We ran DFT-PBE on YLuO3 in P3m1 ((0001)-plane biaxial strain: -1%) and found that its V/N is 13.3 Å^3/atom.

When TiMoN2 in R-3m is calculated with optB88-vdW, the DOS near EF (about ±0.2 eV) is 0.564 states/eV per atom and the mean Fermi velocity ⟨vF⟩ is 5.159 10⁵ m/s.

When FeSb in P6_3/mmc is calculated with SevenNet-0 (machine-learned potential), the V/N is 17.5 Å^3/atom.

When GaAlWO6 in P-42_1m is calculated with DFT-PBE, the mass per unit volume is 6.734 g/cm^3, the average nearest-neighbor distance is 1.916 Å, the cell length a is 4.584 Å, the c-axis lattice parameter is 8.838 Å and the average W-site bond length (6 nearest neighbors) is 1.932 Å.

When Ba2SrTi3O9 in P4mm is calculated with DFT-PBEsol, the V/N is 12.4 Å^3/atom.

When CuAl in Pm-3m (keeping the NiAl lattice) is calculated with DFT (LDA), the DOS near EF (about ±0.2 eV) is 0.263 states/eV per atom, the mean Fermi velocity ⟨vF⟩ is 9.044 10⁵ m/s, the c11 is 199.5 GPa, the c12 is 210.9 GPa and the c44 is 104.0 GPa.

We ran PET-MAD-S 1.6 (machine-learned potential) on PbSi5C6 in P3m1 and found that its c44 is 110.6 GPa.

We ran DFT-PBE on beta-Si3N4 in P63/m (+1% biaxial strain in the (10-10) plane) and found that its calculated band gap is 3.86 eV. Experimentally, unstrained Si3N4 (amorphous) has a band gap of 5.0 eV (approximate value).